Calculated properties

* Pb2HfSnO6 (space group P4/mmm, no. 123): SCAN (remark: doubtful: it includes the strain energy of another functional's geometry) formation energy -2.2 eV/atom
* BiIn3O6 (space group R3, no. 146): PBEsol theoretical band gap 1.7 eV
* Ba2TiSnO6 (space group P4/mmm), +2.4% biaxial strain in the (001) plane: r2SCAN volume 14 Å³/atom
* Pb2SeTe (space group R-3m, no. 166): LDA bulk modulus 54 GPa